Compound  Case  Functional  Remark  C_Q(²H) [MHz]  Electric field gradient asymmetry parameter
amorphous In-Ga mixed oxide with a molar In-to-Ga ratio of 1:1  H atom (of a hydroxyl; nearest O at 0.976 and 2.14 Å; its O has In at 2.18 Å (which has 4 O), In at 2.24 Å (6 O), Ga at 2.24 Å (5 O)) at interstitial H (charge -1; as a hydroxyl; nearest metals In at 2.4 Å, Ga at 2.6 Å, In at 2.8 Å, Ga at 3.1 Å and Ga at 3.3 Å)  HSE06 on r2SCAN geometries  such values missed their lab check, which had only other elements; a learned potential made the glass; metals trap two of the electrons, and in HSE06 such forms are almost never as stable as charge +1  0.272  0.05
amorphous In-Ga mixed oxide with a molar In-to-Ga ratio of 3:1  H atom (neighbours Ga at 1.56 Å (which has 3 O), In at 2.30 Å (5 O); nearest O at 2.67 and 2.69 Å) at an O vacancy holding one H (charge -1; as H on metal; the missing O was bonded to 2 In and 2 Ga; nearest metals Ga at 1.8 Å, In at 2.3 Å, In at 2.6 Å, Ga at 3.4 Å and Ga at 3.5 Å)  HSE06 on r2SCAN geometries  such values missed their lab check, which had only other elements; a learned potential made the glass; the structure isn't a minimum in HSE06; it may ionize in a larger cell; metals trap two of the electrons, and in HSE06 such forms are almost never as stable as charge +1; includes a lasting rearrangement of the glass  0.081  0.16
amorphous In-Ga-Zn oxide (In:Ga:Zn = 2:1:2)  H atom (of a hydroxyl; nearest O at 1.000 and 1.67 Å; its O has Ga at 2.00 Å (which has 5 O), In at 2.13 Å (5 O), In at 2.47 Å (5 O)) at interstitial H (charge +1; as a hydroxyl; nearest metals Zn at 2.5 Å, Ga at 2.5 Å, Zn at 2.5 Å, In at 2.7 Å and In at 2.7 Å)  r2SCAN  such values missed their lab check, which had only other elements; a learned potential made the glass; includes a lasting rearrangement of the glass  0.194  0.05
amorphous In-Ga mixed oxide with a molar In-to-Ga ratio of 1:2  H atom (neighbours In at 1.77 Å (which has 5 O); nearest O at 2.38 and 2.50 Å) at interstitial H (charge -1; as H on metal; nearest metals In at 1.8 Å, Ga at 2.3 Å, Ga at 2.5 Å, In at 3.0 Å and In at 3.1 Å)  HSE06 on r2SCAN geometries  such values missed their lab check, which had only other elements; a learned potential made the glass; usually not the lowest form at this charge  0.057  0.05
amorphous Ga-Zn mixed oxide with a molar Ga-to-Zn ratio of 1:1  H atom (neighbours Ga at 1.60 Å (which has 4 O), Zn at 1.84 Å (3 O); nearest O at 2.80 and 2.81 Å) at an O vacancy holding one H (charge +1; as H on metal; the missing O was bonded to 2 Ga and 1 Zn; nearest metals Ga at 1.8 Å, Zn at 2.0 Å, Ga at 3.1 Å, Ga at 3.5 Å and Zn at 3.6 Å)  HSE06 on r2SCAN geometries  such values missed their lab check, which had only other elements; a learned potential made the glass  0.089  0.10
amorphous Ga-Zn mixed oxide with a molar Ga-to-Zn ratio of 2:1  H atom (neighbours Ga at 1.69 Å (which has 3 O), Ga at 1.81 Å (4 O); nearest O at 2.74 and 2.77 Å) at an O vacancy holding one H (charge +1; as H on metal; the missing O was bonded to 3 Ga; nearest metals Ga at 1.8 Å, Ga at 1.9 Å, Ga at 2.8 Å, Ga at 3.5 Å and Ga at 3.7 Å)  HSE06 on r2SCAN geometries  such values missed their lab check, which had only other elements; a learned potential made the glass; includes a lasting rearrangement of the glass  0.091  0.02
a-InGaZnO (In:Ga:Zn = 3:1:1)  H atom (of a hydroxyl; nearest O at 0.984 and 1.93 Å; its O has Ga at 1.92 Å (which has 6 O), Zn at 2.03 Å (5 O), In at 2.59 Å (6 O)) at interstitial H (charge +1; as a hydroxyl; nearest metals Ga at 2.4 Å, Zn at 2.4 Å, Zn at 2.7 Å, In at 3.0 Å and In at 3.2 Å)  LAK on r2SCAN geometries  such values missed their lab check, which had only other elements; a learned potential made the glass  0.239  0.08
amorphous In2O3  H atom (of a hydroxyl; nearest O at 0.977 and 2.32 Å; its O has In at 2.32 Å (which has 6 O), In at 2.32 Å (5 O), In at 2.38 Å (5 O)) at an O vacancy holding two H (charge +2; as one H on metal and a hydroxyl; the missing O was bonded to 4 In; nearest metals In at 2.1 Å, In at 2.1 Å, In at 2.4 Å, In at 2.6 Å and In at 3.5 Å)  HSE06 on r2SCAN geometries  such values missed their lab check, which had only other elements; a learned potential made the glass  0.270  0.05
a-InGaZnO (In:Ga:Zn = 1:4:1)  H atom (neighbours Ga at 1.55 Å (which has 3 O); nearest O at 2.73 and 2.88 Å; H at 2.28 Å) at an O vacancy holding two H (charge 0; as two H on metals; the missing O was bonded to 3 Ga; nearest metals Ga at 2.1 Å, Ga at 2.3 Å, Ga at 2.9 Å, Zn at 3.0 Å and Ga at 3.2 Å)  HSE06 on r2SCAN geometries  such values missed their lab check, which had only other elements; a learned potential made the glass; includes a lasting rearrangement of the glass  0.076  0.02
amorphous In-Zn mixed oxide with a molar In-to-Zn ratio of 1:1  H atom (of a hydroxyl; nearest O at 0.972 and 1.94 Å; its O has Zn at 2.06 Å (which has 5 O), Zn at 2.14 Å (6 O), In at 2.18 Å (6 O)) at interstitial H (charge +1; as a hydroxyl; nearest metals Zn at 2.5 Å, Zn at 2.5 Å, Zn at 2.5 Å, In at 2.7 Å and In at 2.8 Å)  LAK on r2SCAN geometries  such values missed their lab check, which had only other elements; a learned potential made the glass; includes a lasting rearrangement of the glass  0.268  0.01
amorphous In-Zn mixed oxide with a molar In-to-Zn ratio of 1:2  H atom (neighbours Zn at 1.62 Å (which has 3 O), Zn at 1.63 Å (3 O); nearest O at 2.63 and 2.84 Å) at an O vacancy holding one H (charge -1; as H on metal; the missing O was bonded to 3 Zn; nearest metals Zn at 1.7 Å, Zn at 1.7 Å, Zn at 2.8 Å, Zn at 3.1 Å and In at 3.1 Å)  HSE06 on r2SCAN geometries  such values missed their lab check, which had only other elements; a learned potential made the glass; it may ionize in a larger cell; metals trap two of the electrons, and in HSE06 such forms are almost never as stable as charge +1; includes a lasting rearrangement of the glass  0.059  0.82
a-InGaZnO (In:Ga:Zn = 1:1:4)  H atom (neighbours Zn at 1.67 Å (which has 3 O), In at 1.97 Å (6 O); nearest O at 2.64 and 2.68 Å) at interstitial H (charge -1; as H on metal; nearest metals Zn at 1.7 Å, In at 2.0 Å, Zn at 2.8 Å, In at 3.3 Å and Zn at 3.4 Å)  LAK on r2SCAN geometries  such values missed their lab check, which had only other elements; a learned potential made the glass; usually not the lowest form at this charge  0.067  0.13
amorphous InGaZnO4 generated with a cooling rate of 270 K/ps  H atom (of a hydroxyl; nearest O at 1.005 and 1.62 Å; its O has Zn at 2.04 Å (which has 4 O), In at 2.15 Å (5 O), In at 2.28 Å (4 O)) at interstitial H (charge -1; as a hydroxyl; nearest metals In at 2.4 Å, In at 2.6 Å, Zn at 2.6 Å, Zn at 2.8 Å and Ga at 2.9 Å)  HSE06 on r2SCAN geometries  such values missed their lab check, which had only other elements; a learned potential made the glass; it may ionize in a larger cell; metals trap two of the electrons, and in HSE06 such forms are almost never as stable as charge +1; includes a lasting rearrangement of the glass  0.183  0.08
a-InGaZnO (In:Ga:Zn = 1:3:2)  H atom (neighbours Ga at 1.67 Å (which has 3 O), Ga at 1.74 Å (3 O); nearest O at 2.77 and 2.81 Å) at an O vacancy holding one H (charge +1; as H on metal; the missing O was bonded to 3 Ga; nearest metals Ga at 1.8 Å, Ga at 1.8 Å, Ga at 3.3 Å, Ga at 3.4 Å and Ga at 3.4 Å)  HSE06 on r2SCAN geometries  such values missed their lab check, which had only other elements; a learned potential made the glass  0.091  0.13
a-InGaZnO (In:Ga:Zn = 10:1:1)  H atom (neighbours Ga at 1.63 Å (which has 3 O), Zn at 1.88 Å (4 O); nearest O at 2.70 and 2.73 Å) at an O vacancy holding one H (charge +1; as H on metal; the missing O was bonded to 2 Ga and 1 Zn; nearest metals Ga at 1.8 Å, Zn at 1.9 Å, Ga at 2.8 Å, Ga at 3.2 Å and In at 3.5 Å)  LAK on r2SCAN geometries  such values missed their lab check, which had only other elements; a learned potential made the glass  0.069  0.18
amorphous Ga-Zn mixed oxide with a molar Ga-to-Zn ratio of 1:2  H atom (of a hydroxyl; nearest O at 0.980 and 2.31 Å; its O has Ga at 1.91 Å (which has 4 O), Zn at 2.06 Å (4 O), Zn at 2.15 Å (4 O)) at interstitial H (charge -1; as a hydroxyl; nearest metals Ga at 2.4 Å, Zn at 2.4 Å, Zn at 2.5 Å, Zn at 2.6 Å and Zn at 2.7 Å)  r2SCAN  such values missed their lab check, which had only other elements; a learned potential made the glass; metals trap two of the electrons, and in HSE06 such forms are almost never as stable as charge +1  0.255  0.06
amorphous In-Zn oxide (In:Zn = 2:1)  H atom (neighbours Zn at 1.66 Å (which has 3 O), In at 1.85 Å (5 O); nearest O at 2.36 and 2.42 Å) at an O vacancy with one H 4.4 Å away (charge -1; as H on metal; the missing O was bonded to 2 In and 2 Zn; the metals nearest to the vacant site are In at 1.8 Å, In at 2.0 Å, Zn at 2.2 Å, Zn at 3.2 Å and In at 3.5 Å)  r2SCAN  such values missed their lab check, which had only other elements; a learned potential made the glass; the structure isn't a minimum in HSE06; it may ionize in a larger cell; metals trap two of the electrons, and in HSE06 such forms are almost never as stable as charge +1  0.051  0.89
amorphous Ga2O3  H atom (of a hydroxyl; nearest O at 1.021 and 1.52 Å; its O has Ga at 1.85 Å (which has 4 O), Ga at 1.93 Å (5 O)) at interstitial H (charge +1; as a hydroxyl; nearest metals Ga at 2.3 Å, Ga at 2.3 Å, Ga at 2.5 Å, Ga at 2.5 Å and Ga at 3.1 Å)  r2SCAN  such values missed their lab check, which had only other elements; a learned potential made the glass  0.142  0.11
a-InGaZnO (In:Ga:Zn = 2:1:1)  H atom (of a hydroxyl; nearest O at 0.977 and 1.73 Å; its O has Ga at 1.91 Å (which has 5 O), Zn at 2.15 Å (4 O)) at interstitial H (charge -1; as a hydroxyl; nearest metals Ga at 2.4 Å, In at 2.5 Å, Ga at 2.7 Å, Zn at 2.7 Å and In at 2.7 Å)  r2SCAN  such values missed their lab check, which had only other elements; a learned potential made the glass; metals trap two of the electrons, and in HSE06 such forms are almost never as stable as charge +1; includes a lasting rearrangement of the glass  0.241  0.07
a-InGaZnO (In:Ga:Zn = 3:2:1)  H atom (neighbours Ga at 1.63 Å (which has 3 O), In at 2.02 Å (5 O); nearest O at 2.68 and 2.79 Å) at an O vacancy holding one H (charge +1; as H on metal; the missing O was bonded to 1 In, 2 Ga and 1 Zn; nearest metals Ga at 1.9 Å, In at 2.4 Å, Zn at 2.5 Å, Ga at 2.6 Å and Ga at 3.5 Å)  r2SCAN  such values missed their lab check, which had only other elements; a learned potential made the glass  0.079  0.12
amorphous In-Ga mixed oxide with a molar In-to-Ga ratio of 1:5  H atom (neighbours Ga at 1.66 Å (which has 3 O), Ga at 1.78 Å (4 O); nearest O at 2.60 and 2.62 Å) at an O vacancy holding one H (charge +1; as H on metal; the missing O was bonded to 3 Ga; nearest metals Ga at 1.7 Å, Ga at 2.1 Å, Ga at 2.2 Å, Ga at 3.4 Å and Ga at 3.6 Å)  HSE06 on r2SCAN geometries  such values missed their lab check, which had only other elements; a learned potential made the glass; the structure isn't a minimum in HSE06  0.081  0.25